DFT results

Q: What does r²SCAN give for AgK2F4 (P21/c) (bands: r2scan)?
A: The width of the frontier d band is 0.14 eV, the strongest hopping in the frontier d bands is 0.013 eV, the dimensions in which the strong hoppings join the ions is 2 and the spread of the frontier d orbitals' levels is 0.00 eV.

Task: estimate the r²SCAN result for CaCoGe3 (I4mm).
Answer: density 5.91 g/cm³, energy above competing phases 31 meV/atom, cohesive energy 4.04 eV/atom and states at Fermi level 0.36 per eV per atom

Q: What does HSE06 give for RbTl(SO4)2 (R32)?
A: The theoretical band gap is 3.90 eV.

Q: What does an optimally tuned hybrid give for KF·2H2O (Pmc21)?
A: The theoretical band gap is 10.64 eV.

Q: What does HSE06 give for CdBiO2Br (I4mm)?
A: The theoretical least direct gap is 2.90 eV.

Q: What does PBE give for LiVO3 (R3c)?
A: The net moment is 0.00 μB per atom.

Task: estimate the r2SCAN+rVV10 result for Ag2BaLi2 (P4/nmm).
Answer: energy of formation -0.06 eV per atom

Task: estimate the r²SCAN result for CoSiP (Pmn21).
Answer: largest atomic moment 0.19 μB, magnetisation 0.04 T, size of the spin polarisation at Fermi level 23 % and lead of parallel spins over the best other order 3 meV per magnetic atom